Computed values

Task: estimate the revPBE+D3(BJ) result for GeO2 (P63/mmc).
Answer: formation energy -1.3 eV atom⁻¹
Experiment gives GeO2 (amorphous) a formation enthalpy of -128.3 kcal/mol (298 K, glass).